DFT results

amorphous In-Ga mixed oxide with a molar In-to-Ga ratio of 1:2, O atom (bonded to 3 In at 2.03 to 2.14 Å), sample 7, generated by quenching, no defect introduced / LAK on r2SCAN geometries (remark: such values missed their lab check; a learned potential made the glass) / NQCC C_Q for ¹⁷O 4.24 MHz
amorphous In-Zn mixed oxide with a molar In-to-Zn ratio of 2:1, O atom (bonded to 3 In and 1 Zn; to 4 In and 1 Zn without the defect; 3.09 Å from the defect) at interstitial H (charge -1; as H on metal; nearest metals In at 2.0 Å, In at 2.1 Å, In at 2.8 Å, In at 3.0 Å and Zn at 3.0 Å) / LAK on r2SCAN geometries (remark: such values missed their lab check; a learned potential made the glass; usually not the lowest form at this charge; includes a lasting rearrangement of the glass) / NQCC C_Q for ¹⁷O 1.09 MHz
amorphous Ga-Zn mixed oxide with a molar Ga-to-Zn ratio of 1:1, O atom (bonded to 1 Ga and 3 Zn; 3.54 Å from the defect) at interstitial H (charge +1; as a hydroxyl; nearest metals Zn at 2.3 Å, Ga at 2.3 Å, Zn at 2.4 Å, Ga at 2.6 Å and Ga at 2.6 Å) / r²SCAN (remark: such values missed their lab check; a learned potential made the glass) / NQCC C_Q for ¹⁷O 2.92 MHz / η_Q 0.74
amorphous In-Zn mixed oxide with a molar In-to-Zn ratio of 1:1, O atom (bonded to 1 In and 3 Zn; 3.68 Å from the defect) at an O vacancy holding one H (charge +1; as H on metal; the missing O was bonded to 1 In and 2 Zn; nearest metals Zn at 1.8 Å, In at 2.1 Å, Zn at 2.4 Å, Zn at 3.4 Å and Zn at 3.5 Å) / HSE06 on r2SCAN geometries (remark: such values missed their lab check; a learned potential made the glass; the structure isn't a minimum in HSE06) / NQCC C_Q for ¹⁷O 3.31 MHz
amorphous Ga2O3 (a-Ga2O3), O atom (bonded to 3 Ga; 3.46 Å from the defect) at an O vacancy (charge +2; the missing O was bonded to 3 Ga; nearest metals Ga at 2.3 Å, Ga at 2.3 Å, Ga at 2.5 Å, Ga at 3.1 Å and Ga at 3.1 Å) / LAK on r2SCAN geometries (remark: such values missed their lab check; a learned potential made the glass) / NQCC C_Q for ¹⁷O 5.87 MHz
amorphous In-Ga-Zn oxide (In:Ga:Zn = 1:4:1), O atom (bonded to 1 In and 2 Ga; 2.88 Å from the defect) at an O vacancy (charge +2; the missing O was bonded to 1 In, 1 Ga and 1 Zn; nearest metals Ga at 2.0 Å, Zn at 2.3 Å, In at 2.8 Å, Ga at 3.1 Å and Zn at 3.1 Å) / HSE06 on r2SCAN geometries (remark: such values missed their lab check; a learned potential made the glass; includes a lasting rearrangement of the glass) / NQCC C_Q for ¹⁷O 5.90 MHz
amorphous oxide with a metal composition of In:Ga:Zn = 3:1:1, O atom (bonded to 4 In; 3.75 Å from the defect) at interstitial H (charge -1; as a hydroxyl; nearest metals Ga at 2.5 Å, In at 2.6 Å, In at 2.6 Å, Ga at 2.6 Å and In at 3.1 Å) / LAK on r2SCAN geometries (remark: such values missed their lab check; a learned potential made the glass; metals trap two of the electrons, and in HSE06 such forms are almost never as stable as charge +1) / NQCC C_Q for ¹⁷O 3.09 MHz
amorphous Ga-Zn mixed oxide with a molar Ga-to-Zn ratio of 2:1, O atom (bonded to 2 Ga and 1 Zn; 3.63 Å from the defect) at interstitial H (charge -1; as H on metal; nearest metals Ga at 1.6 Å, Ga at 2.7 Å, Zn at 3.0 Å, Zn at 3.0 Å and Ga at 3.1 Å) / LAK on r2SCAN geometries (remark: such values missed their lab check; a learned potential made the glass; usually not the lowest form at this charge) / NQCC C_Q for ¹⁷O 4.04 MHz
amorphous InGaZnO4 (a-InGaZnO4), O atom (bonded to 1 In, 1 Ga and 2 Zn; 3.13 Å from the defect) at an O vacancy holding one H (charge -1; as H on metal; the missing O was bonded to 3 In; nearest metals In at 1.7 Å, In at 1.8 Å, In at 2.2 Å, Zn at 3.1 Å and In at 3.2 Å) / r²SCAN (remark: such values missed their lab check; a learned potential made the glass; it may ionize in a larger cell; metals trap two of the electrons, and in HSE06 such forms are almost never as stable as charge +1) / NQCC C_Q for ¹⁷O -2.25 MHz / η_Q 0.60
amorphous Ga-Zn mixed oxide with a molar Ga-to-Zn ratio of 5:1, O atom (neighbours Ga at 1.83 Å (which has 5 O), Ga at 1.90 Å (4 O), Zn at 1.99 Å (4 O); 1.79 Å from the defect) at an O vacancy with one H 3.9 Å away (charge -1; as H on metal; the missing O was bonded to 2 Ga and 2 Zn; the metals nearest to the vacant site are Ga at 1.4 Å, Ga at 1.7 Å, Ga at 2.1 Å, Ga at 3.0 Å and Ga at 3.6 Å) / r²SCAN (remark: such values missed their lab check; a learned potential made the glass; metals trap two of the electrons) / NQCC C_Q for ¹⁷O 4.79 MHz / η_Q 0.34
amorphous In-Ga oxide (In:Ga = 1:1), O atom (bonded to 2 In and 1 Ga; 3.53 Å from the defect) at interstitial H (charge -1; as H on metal; nearest metals In at 1.8 Å, In at 2.0 Å, Ga at 3.1 Å, Ga at 3.5 Å and Ga at 3.7 Å) / LAK on r2SCAN geometries (remark: such values missed their lab check; a learned potential made the glass; usually not the lowest form at this charge) / NQCC C_Q for ¹⁷O 5.72 MHz
amorphous oxide with a metal composition of In:Ga:Zn = 10:1:1, O atom (bonded to 3 In; 3.07 Å from the defect) at interstitial H (charge -1; as H on metal; nearest metals Zn at 1.9 Å, Ga at 2.0 Å, In at 2.1 Å, In at 3.1 Å and In at 3.1 Å) / r²SCAN (remark: such values missed their lab check; a learned potential made the glass; usually not the lowest form at this charge) / NQCC C_Q for ¹⁷O 5.96 MHz / η_Q 0.17